Simulation summary

According to HSE06 hybrid DFT, Zn$_2$CdMgO$_4$ (space group Pc) has a calculated least direct gap of 2.60 eV, a density of 5.35 g/cm³ and an energy above competing phases of 31 meV/atom.
According to r2SCAN meta-GGA, Hf3Ga2 (space group P4/mbm) has an energy of formation of -0.52 eV/atom.
At the r2SCAN meta-GGA level, HfZrO4 (space group P21) shows a bulk modulus of 214 GPa.
According to DD-r2SCANH, CaLi$_2$SiO$_4$ (space group I$\bar{4}$2m) has a calculated band gap of 9.26 eV.